DFT results

Compound; Space group; System; Method; Remark; Result
Al₂Te₅; C2/m, No. 12; O incorporated on the Te sublattice (OTe), 4i site, fractional coordinates 0.18, 0, 0.61, growth regime where this defect forms most readily; r²SCAN+rVV10 with HSE06 band edges; -; "formation energy with Fermi level at valence band top (charge +2) 2.10 eV; formation energy with Fermi level at valence band top (charge +1) 1.73 eV; formation energy with Fermi level at valence band top (charge 0) 1.57 eV"
Nb₂Ga₀.₇₅Sn₀.₂₅C; P6₃/mmc, No. 194; random-alloy phase; r2SCAN; -; formation energy -0.58 eV/atom
LiNbO₂ (10-10); P6₃/mmc, No. 194; terminated by Nb (out of NbO₂) over 2 O (out of NbO₂) and 2 Li; r2SCAN; -; outer atoms move out from slab middle (Nb) -0.11 Å
Ta2O5; Cm; interstitial O; DD-RSH-CAM; further charges may be stable; "transition level above valence band (+3/+2) 1.28 eV; transition level below conduction band (+3/+2) 4.50 eV; transition level above valence band (+2/-2) 2.30 eV; transition level below conduction band (+2/-2) 3.47 eV"
Fe₅Ge (10-11); P-3m1, No. 164; terminated by a half layer of Fe over Fe₂Ge; r2SCAN; -; work function 3.83 eV
NaMo6Cl13; P-1; (001) surface, ending in Na over Cl, from the bulk band edges; HSE06; -; ionization energy 6.38 eV
AuO; C2/m, No. 12; -; r²SCAN+rVV10; -; "layer electron affinity 5.04 eV; layer thickness between outermost nuclei 1.47 Å; layer spacing in the crystal 3.13 Å; shortest contact between layers 3.02 Å"
CdAl₄Sb₄S (11-20); R3m, No. 160; terminated by CdAl₄Sb₄S over CdAl₄Sb₄S; r²SCAN+rVV10; -; surface energy 0.69 J/m2
Y₃O₄Br; Cmcm, No. 63; Y self-interstitial (Yᵢ), growth conditions giving the lowest defect formation energy; r²SCAN with HSE06 band edges; -; formation energy with Fermi level in mid gap -0.58 eV
DyMoB4; Pbam; (100) surface, ending in B (out of DyMoB) over B, DyMoB (out of DyMoB2) and B, from the bulk band edges; r2SCAN; 4f levels left out; electron affinity 4.18 eV
ordered Mg₀.₅Hg₀.₅Se; P-4m2, No. 115; H at an interstitial site (Hᵢ); DD-RSH-CAM; -; "transition level above valence band (+1/0) 1.98 eV; transition level below conduction band (+1/0) 0.01 eV"
zircon-type HfSiO₄; -; vacancy-Si pair (VHf–SiHf); HSE06; "Si_Hf–v_Hf(-4) may not be converged; v_Hf(-4) may not be converged"; binding energy (positive if they attract) (Si_Hf(0) + v_Hf(-4) → Si_Hf–v_Hf(-4)) 3.28 eV
K₂GeSe₃; P-1, No. 2; N incorporated on the Se sublattice (NSe), lattice site 2i, frac. coords [0.28, 0.96, 0.47]; r²SCAN+rVV10 with HSE06 band edges; -; "unpaired electrons (charge 0) 1; unpaired electrons (charge -1) 0.00"
hexagonal delafossite AgFeO₂ (11-20); -; terminated by a half layer of AgFeO₂ over AgFeO₂; r²SCAN+U; -; calculated gap at face 1.66 eV
Ru₇B₃; P6₃mc, No. 186; interstitial Ru (Ruᵢ) diffusion, path: the easiest that leads in all three directions; r²SCAN on a learned potential's paths; -; migration barrier in all three directions 1.49 eV
KDy(CO₃)₂ (001); C2/c, No. 15; terminated by O over O and O, from the bulk band edges; HSE06; 4f levels left out; electron affinity 1.61 eV